Computed values

SnCd₄SeTe₄ in #160, using the SnGe₄SeTe₄ cell parameters / rev-vdW-DF2 / density of states within about 0.2 eV of the Fermi level 0.229 states/eV per atom
ordered Cd₀.₃₇₅Zn₀.₆₂₅ in #25, pressurized to 12 GPa / PET-MAD-S 1.6 (machine-learned potential) / volume 15.1 Å³/atom
CsKH6PbO6 in R3 / SCAN / volume 12.0 Å³/atom
Sr₂ZrSnO₆ in #87, -0.75% (100) biaxial strain / DFT-PBEsol / volume 13.4 Å³/atom
HfMo₂N₃ in #71 / DFT (LDA) / density of states within about 0.2 eV of the Fermi level 0.456 states/eV per atom
KLiNb2O6 in R3 / DFT-r2SCAN / electron effective mass 1.16 m_e
MnFe₃Co₂Ni₂ in #69, +2% (001) biaxial strain / DFT-PBE / calculated band gap 0.00 eV
RbBiF₄ in #166, using the KBiF₄ cell parameters / HSE06@PBE / calculated smallest direct gap 6.096 eV